Simulation summary

RPBE run on GeSiO4 (P21/c) finished: hole effective mass (harmonic mean over directions) = 1.282 m0
GGA-PBEsol run on NaMg4LaSb4 (P2/m) finished: hole effective mass (harmonic mean over directions) = 0.238 m0, shear modulus (VRH average) = 24.36 GPa, Young's modulus (Voigt–Reuss–Hill average) = 60.96 GPa
GGA-PBEsol run on HfGe2Si3N8 (C2, No. 5), -2% isotropic strain within the (001) plane (remark: doubtful) finished: hole effective mass (harmonic mean over directions) = 1.431 m0
WC run on BaAl2SnO6 (R32, No. 155) (remark: doubtful: the gap is so narrow that the bands may be inverted) finished: hole effective mass (harmonic mean over directions) = 0.972 m0
LAK run on SnGeSi2O8 (Cmm2), -1% biaxial strain in the (001) plane finished: hole effective mass (harmonic mean over directions) = 1.423 m0, strain energy = 2.609 meV atom⁻¹, average of the two in-plane principal stresses (tension taken as positive) = -4.519 GPa
DFT-LDA run on BaPbZr2O6 (Pmm2, No. 25), +3% equibiaxial strain in (001), other strain components zero (remark: doubtful) finished: hole effective mass (harmonic mean over directions) = 1.649 m0
WC run on K5AuO2I2 (Pbam, No. 55), at 4 GPa (remark: doubtful: the result may have an error that comes from the set-up or the analysis) finished: hole effective mass (harmonic mean over directions) = 3.784 m0
GGA-PBE run on rubidium telluride (P63/mmc, No. 194) finished: hole effective mass (harmonic mean over directions) = 0.459 m0
DFT-LDA run on potassium lutetium sulfide (R-3m, No. 166) finished: hole effective mass (harmonic mean over directions) = 0.475 m0
DFT-LDA run on RuFe3C4 (R3), -1.5% biaxial strain in the (11-20) plane (remark: doubtful: the gap is so narrow that the bands may be inverted) finished: hole effective mass (harmonic mean over directions) = 2.636 m0
GGA-PBE run on SiGe5N8 (Pm, No. 6), +1.5% shear, axes [010] and [001] (remark: doubtful) finished: hole effective mass (harmonic mean over directions) = 8.515 m0
PBEsol+D3(BJ) run on CdZnTe2 (P-4m2, No. 115), [001] axis strained uniaxially by -1.6% finished: hole effective mass (harmonic mean over directions) = 0.195 m0, strain energy = 0.650 meV atom⁻¹, uniaxial tensile stress (negative in compression) = -0.458 GPa
GGA-PBEsol run on Ga3Al3P5As (P3m1, No. 156) finished: hole effective mass (harmonic mean over directions) = 0.331 m0, shear modulus (VRH average) = 46.67 GPa, Young's modulus (Voigt–Reuss–Hill average) = 117.9 GPa, c11 = 151.6 GPa, c12 = 55.28 GPa
r²SCAN run on Y2Sc2InN5 (R3m, No. 160) finished: hole effective mass (harmonic mean over directions) = 0.433 m0
GGA-PBEsol run on Sr2ZrHfO6 (P4/mmm, No. 123), at 4 GPa (remark: doubtful) finished: hole effective mass (harmonic mean over directions) = 1.201 m0
r²SCAN run on Ag3Cu5O4 (C2, No. 5) finished: hole effective mass (harmonic mean over directions) = 0.564 m0